compound  space group  system  functional  remark  result
In3SbSeTe5  Cm  -  DFT-PBE  -  mean atomic volume 33.9 Å^3/atom
PbHgSe2  P-4m2  -  PBEsol+D3(BJ)  -  mean atomic volume 32.7 Å^3/atom
KFeSe2  C2/c  -3% biaxial strain in the (001) plane  PET-OMat-S (machine-learned potential)  not the ground state  mean atomic volume 26.6 Å^3/atom
BiGa2N3  P3m1  -  MACE-MPA-0+D3(BJ) (machine-learned potential)  -  elastic stiffness coefficient c44 12.68 GPa; Voigt-Reuss-Hill Poisson ratio ν_VRH 0.369
BaSrGe2O6  P4/mmm  -  rigid-ion Morse (force field)  -  mean atomic volume 11.6 Å^3/atom
ordered Mg0.125Cd0.25Zn0.625S  P3m1  -  SevenNet-0 (machine-learned potential)  -  mean atomic volume 22.0 Å^3/atom
6R-CaSi2  R-3m  -  DFT-r2SCAN  -  density of states at the Fermi energy 0.160 states/eV per atom
Al6N3PAs2  Cm  -1.5% uniaxial strain along [001]  r2SCAN+rVV10  -  theoretical Eg^dir 0.613 eV